Q: What does rVV10 give for an iron dopant on a bismuth site (3-fold site) in laitakarite (Bi4Se3) (6.25% Fe)?
A: The highest spin moment of any atom is 2.834 μ_B.

Task: estimate the r2SCAN result for the (10-10) surface of Sc2S (space group P63/mmc) (14.8 Å film).
Answer: vacuum work function 2.8 eV

Q: What does PBEsol give for a (10-10) slab of hexagonal Cu5Au (space group P-62m) (3.9 Å film)?
A: The surface energy σ is 1.7 J/m².

Q: What does HSE06 give for the (11-20) surface of Hf4ZnInC2 (space group P-6m2) (8.2 Å film)?
A: The vacuum work function is 3.2 eV.

Task: estimate the PBEsol+DMFT result for KNaLi2Ti2Cr2Se8 (space group C2/m).
Answer: maximum long-time d-shell magnetic moment in the paramagnetic phase 3.441 μ_B and largest instantaneous d-electron local moment 3.628 μ_B

Q: What does r2SCAN give for neutral aluminum on the lanthanum site in tetragonal AlRh4La2Ge3 (space group P-4m2) (40-atom cell)?
A: The average outward relaxation of the first-neighbor shell around the defect is -0.046 Å and the maximum atomic displacement in the host lattice is 0.268 Å.

Task: estimate the PBEsol result for a (110) slab of monoclinic In2Pt2Sr (space group C2/m) (12.1 Å film).
Answer: vacuum work function 4.2 eV

Q: What does HSE06 give for an arsenic dopant on a tantalum site in rock-salt tantalum monocarbide (1 in 27)?
A: The average DOS within approximately ±0.4 eV of the Fermi level is 0.221 states/eV per atom.

Q: What does HSE06 give for a (101) surface slab of Zn3Au2Ni (about 9 Å thick (on the ordered crystal's own axes), with Pt for the outermost Au) (remark: doubtful)?
A: The average DOS within approximately ±0.2 eV of the Fermi level is 0.263 states/eV per atom.

Q: What does SevenNet-l3i5 (machine-learned potential) give for a barium dopant on a lanthanum site in monoclinic lanthanum tantalate (1 in 4)?
A: The substitutional energy is 3.9 eV.

Q: What does r2SCAN give for a carbon dopant on a nitrogen site (3-fold site) in orthorhombic KH8N3 (space group C222_1) (1 in 18)?
A: The total spin moment ms of the cell is 1 μ_B.

Task: estimate the HSE06 result for a (100) film of Ca2MgPt2 (about 9 Å thick, with Sr for the outermost Ca) (remark: doubtful).
Answer: average DOS within approximately ±0.2 eV of the Fermi level 0.412 states/eV per atom